[RPBE] single Ir adatom on Pt_1ML/Ir(111) (pseudomorphic) (remark: not checked against measurements; functionals disagree on its spin; the added element's arrangement is assumed): hopping diffusion barrier in the easiest direction = 0.242 eV
[r²SCAN+rVV10] single Mo adatom on the Mo_0.75Pb_0.25 surface alloy on Mo(110) (alloyed in the top layer only) (remark: not checked against measurements; the adatom is metastable, as it's lower once it enters or rearranges the surface; the added element's arrangement is assumed): hopping diffusion barrier in the easiest direction = 1.482 eV, barrier for exchange with a surface atom = 1.638 eV